First-principles data

r²SCAN predicts that neutral antisite Zr on the Hf sublattice (ZrHf) in HfZrGe₂ [R3̄m, #166] (28-atom cell) has an average outward movement of the atoms coordinating the defect site of 0.014 Å and a maximum host-atom displacement of 0.014 Å.
r²SCAN gives a neutral vacant Pd site (VPd) in Sc₅Pd₂As [Fmmm, #69] (32-atom cell) an average outward movement of the atoms coordinating the defect site of -0.018 Å and a maximum host-atom displacement of 0.260 Å.